First-principles data

Compound; Case; Functional; Remark; Result
pristine Mo(110); inhibitor layer of butylphosphonic acid (bound by BuPO3H2 → PC4H10O3* + ½ H2), 1.54 nm² supercell; optB88-vdW//r2SCAN+rVV10; "r2SCAN+rVV10 missed its lab check on layers' densities and losses; its electronic state is in doubt"; saturation coverage (until sites run out or further molecules gain over 2.0 eV less than the first) 5.9 molecules per nm²
amorphous Al2O3 surface with an OH density of 7.2 nm⁻²; inhibitor layer of (tert-butyl)(dimethylamino)dimethylsilane (bound by SiMe2(tBu)(NMe2) + H* → SiC6H15* + C2H7N), 1.11 nm² supercell; rev-vdW-DF2//r2SCAN+rVV10; "r2SCAN+rVV10 missed its lab check on layers' densities and losses; one patch of a glass that a learned potential made; the slab has a lower form; this layer may not form"; saturation coverage (until sites run out or further molecules gain over 0.6 eV less than the first) 1.8 molecules per nm²